{"compound": "CaNi4Si4", "space_group": "I4/m", "method": "DFT (r2SCAN)", "modulus of rigidity (G) [GPa]": 59, "Young's modulus E [GPa]": 156}
{"compound": "YNiPt", "space_group": "Imma, orthorhombic", "method": "DFT (r2SCAN)", "magnetic moment [μB/atom]": 0.0}
{"compound": "CrWO4", "space_group": "Cmmm, orthorhombic", "method": "r2SCAN+U", "maximum atomic magnetic moment μ_max [μ_B]": 2.47, "μ_0M [T]": 0.73, "ferromagnetic stabilization energy relative to the lowest competing magnetic order [meV per magnetic atom]": 3}
{"compound": "LaSc3InN5", "space_group": "P1, triclinic", "method": "DFT (r2SCAN)", "atomic volume [Å³/atom]": 13}
{"compound": "Ce3EuErN5", "space_group": "C2/m", "method": "DFT (r2SCAN)", "ρ [g cm⁻³]": 8.47, "signed distance to the hull of all other phases (positive above) [meV per atom]": 22, "density of states at the Fermi level [per eV per atom]": 0.97}
{"compound": "Ti3VN4", "space_group": "Pm-3m", "method": "DFT (r2SCAN)", "magnetic moment [μB/atom]": 0.0}
{"compound": "Pb2ZrTiO6", "space_group": "P4mm, tetragonal", "method": "r2SCAN+rVV10", "bulk modulus K [GPa]": 123, "lab value": "PbZr0.5Ti0.5O3 (alloy): bulk modulus 76 GPa (ceramic, sample possibly porous)"}
{"compound": "SrSnNbN3", "space_group": "P2/c, monoclinic", "method": "DFT (r2SCAN)", "atomic volume [Å³/atom]": 17}
{"compound": "(110)-oriented LaCo2Ir2B4 surface", "space_group": "P-4, tetragonal", "method": "DFT (r2SCAN)", "E_vac − E_F [eV]": 2.4}
{"compound": "La2CoTiS5", "space_group": "P21/c, monoclinic", "method": "r2SCAN+rVV10", "ρ [g cm⁻³]": 4.96, "signed distance to the hull of all other phases (positive above) [meV per atom]": 44, "cohesive energy (E_coh) [eV/atom]": 5.65}
{"compound": "Ca3YFe4Sn12", "space_group": "Pm-3n, cubic", "method": "DFT (r2SCAN)", "ρ [g cm⁻³]": 6.76, "signed distance to the hull of all other phases (positive above) [meV per atom]": 171, "cohesive energy (E_coh) [eV/atom]": 3.58, "density of states at the Fermi level [per eV per atom]": 0.52}
{"compound": "Fr2KSb", "space_group": "P4/nmm", "method": "hybrid DFT (HSE06)", "calculated energy band gap [eV]": 0.9}
{"compound": "Mg5Fe2O8", "space_group": "P-3m1, trigonal", "method": "hybrid DFT (HSE06)", "calculated energy band gap [eV]": 3.0}
{"compound": "ThFe", "space_group": "I41/amd, tetragonal", "method": "DFT (r2SCAN)", "magnetic moment [μB/atom]": 0.0}
{"compound": "Y2Ti2Si3", "space_group": "C2/c, monoclinic", "method": "DFT (r2SCAN)", "magnetic moment [μB/atom]": 0.3}
{"compound": "NiW2O6", "space_group": "Pnnm, orthorhombic", "method": "r2SCAN+U", "maximum atomic magnetic moment μ_max [μ_B]": 1.68, "μ_0M [T]": 0.00, "ferromagnetic stabilization energy relative to the lowest competing magnetic order [meV per magnetic atom]": -34}
{"compound": "TlRuO3", "space_group": "R-3, rhombohedral", "method": "DFT (r2SCAN)", "ρ [g cm⁻³]": 7.00, "signed distance to the hull of all other phases (positive above) [meV per atom]": -6, "cohesive energy (E_coh) [eV/atom]": 4.43}
{"compound": "MgIn2Se4", "space_group": "I-4, tetragonal", "method": "hybrid DFT (HSE06)", "calculated direct band gap [eV]": 2.33, "ρ [g cm⁻³]": 4.66, "signed distance to the hull of all other phases (positive above) [meV per atom]": -15}
{"compound": "Ag3NiNbO5", "space_group": "P-1, triclinic", "method": "r2SCAN+U", "remark": "the magnetic order is undecided", "magnetic moment [μB/atom]": 0.1}
{"compound": "rutile GeO2", "space_group": "P42/mnm", "system": "(310) surface", "method": "DFT (r2SCAN)", "surface formation energy [J/m^2]": 1.4}
{"compound": "Ga2RuOS2", "space_group": "Cm, monoclinic", "method": "r2SCAN+rVV10", "magnetic moment [μB/atom]": 0.0}
{"compound": "Mo3Fe", "space_group": "Pm-3n", "method": "DFT-PBEsol", "bulk modulus K [GPa]": 262}
{"compound": "SbAs", "space_group": "R-3m, rhombohedral", "method": "r2SCAN+rVV10", "E_f [eV/atom]": 0.0}
{"compound": "MgTa2N4", "space_group": "I-42d", "method": "B3LYP", "calculated energy band gap [eV]": 2.2}
{"compound": "YAg3PdO4", "space_group": "R3, rhombohedral", "method": "DFT (r2SCAN)", "magnetic moment [μB/atom]": 0.0}
{"compound": "ilmenite-type CaSnO3", "method": "DFT (r2SCAN)", "ρ [g cm⁻³]": 5.14, "signed distance to the hull of all other phases (positive above) [meV per atom]": 13, "cohesive energy (E_coh) [eV/atom]": 5.26, "lab value": "CaSnO3 (perovskite type, Pnma): density 5.572 g/cm³ (X-ray cell volume)"}
{"compound": "Ba2SrWO6", "space_group": "R-3, rhombohedral", "method": "hybrid DFT (HSE06)", "calculated energy band gap [eV]": 4.5}
{"compound": "ReRuIr2", "space_group": "Cmcm, orthorhombic", "method": "derived from the RPA on the volume (on r2SCAN's orbitals)", "theoretical density from the RPA equilibrium volume [g cm⁻³]": 19.78}
{"compound": "MgInAlO4", "space_group": "Pnma", "method": "DFT (r2SCAN)", "E_f [eV/atom]": -2.6}
{"compound": "Bi4O5S", "space_group": "Pbcn, orthorhombic", "method": "r2SCAN+rVV10", "magnetic moment [μB/atom]": 0.0}
{"compound": "(110)-oriented rutile MoO2 surface", "method": "DFT (r2SCAN)", "E_vac − E_F [eV]": 5.4, "lab value": "MoO2 (P21/c): work function 5.9 eV (photoemission spectroscopy)"}
{"compound": "Na2NiScO4", "space_group": "P-1", "method": "DFT (r2SCAN)", "ρ [g cm⁻³]": 4.13, "signed distance to the hull of all other phases (positive above) [meV per atom]": 46, "cohesive energy (E_coh) [eV/atom]": 4.99}